Simulation summary

baddeleyite-type hafnium oxide, Cu in an interstitial position (Cuᵢ), net spin 1 μB at charge +2 and 0 μB at charge +1 by hybrid DFT (HSE06) (remark: one vibration describes it poorly; the host also self-traps holes; such values missed their lab check) => 0 K emission peak width (FWHM) for capture of a VBM hole by the +1 charge state 0.38 eV